Computed values

NiNbO4 [C2/m], (001) surface, 12.2 Å film by SevenNet-0 (machine-learned potential) → surface energy σ 0.66 J/m²
NiAgAl3 [R3m], (11-20) surface, 5.7 Å film by EAM (force field) → surface energy σ 1.15 J/m²
rhombohedral F6 Ni1 Rh1 (10-10) [R-3, rhombohedral], 4.3 Å thick film by r2SCAN+rVV10 (remark: doubtful: it includes the strain energy of another functional's geometry) → surface energy σ 0.94 J/m²
tetragonal Rh4 Sc5 Sn1 (110) [P4/mmm, tetragonal], 6.7 Å thick film by PET-OMAD-S (machine-learned potential) → surface energy σ 1.47 J/m²
tetragonal Al1 Fe1 La2 O6 (100) [I4/m, tetragonal], 5.4 Å thick film by HSE06 (remark: not the ground state) → surface energy σ 0.99 J/m²
Ti5In4Al [P4/mmm], (101) surface, 5.8 Å film by PBEsol → surface energy σ 1.83 J/m²
beta-MoB (100), 7.8 Å thick film by PBEsol → surface energy σ 4.10 J/m²
monoclinic Br1 Cs1 F2 Sn1 (010) [Cm, monoclinic], 10.7 Å thick film by HSE06 (remark: doubtful: it includes the strain energy of another functional's geometry) → surface energy σ 0.07 J/m²
hexagonal Hf1 Si1 Ti1 (10-10) [P-62m, hexagonal], 18.0 Å thick film by r2SCAN → surface energy σ 2.55 J/m²
tetragonal Ag2 In1 Y3 (101) [P4/mmm, tetragonal], 3.4 Å thick film by PBEsol → surface energy σ 1.31 J/m²
orthorhombic Al1 Pt2 (100) [Pnma, orthorhombic], 10.8 Å thick film by mBEEF (remark: doubtful: it includes the strain energy of another functional's geometry) → surface energy σ 1.98 J/m²
PtNi3 [R-3m], (10-10) surface, 6.0 Å film by MEAM (force field) → surface energy σ 1.76 J/m²
triclinic Co4 Fe1 Ni7 (001) [P-1, triclinic], 12.0 Å thick film by r2SCAN → surface energy σ 2.27 J/m²
tetragonal Co1 Ni2 Zn1 (110) [P4/mmm, tetragonal], 5.3 Å thick film by PET-OMat-S (machine-learned potential) → surface energy σ 2.03 J/m²
tetragonal Al1 O4 Sr2 (001) [I4/mmm, tetragonal], 18.7 Å thick film by HISS (remark: doubtful: it includes the strain energy of another functional's geometry) → surface energy σ 0.60 J/m²
tetragonal Pt1 V1 (110) [P4/mmm, tetragonal], 17.0 Å thick film by WC (remark: doubtful: it includes the strain energy of another functional's geometry) → surface energy σ 2.98 J/m²